Calculated properties

## SrCu2Sb2 [P4/nmm], neutral Sb vacancy (5-fold site), 30-atom cell
PBE results
remark: doubtful
density of states within about 0.4 eV of the Fermi energy: 0.271 states/eV per atom

## In4P3Sb [I-42m], neutral H interstitial, 32-atom cell
PBEsol results
maximum host-atom displacement Δr_max: 0.568 Å

## Ni2AsSb [P-6m2, no. 187], (11-20) surface plane, slab thickness = 7.5 Å
MACE-MPA-0 (machine-learned potential) results
surface energy: 0.87 J m⁻²

## GeSc2Se2Te2 [Imm2, no. 44], (010) surface plane, slab thickness = 11.4 Å
r2SCAN results
remark: doubtful: it includes the strain energy of another functional's geometry
surface energy: 0.24 J m⁻²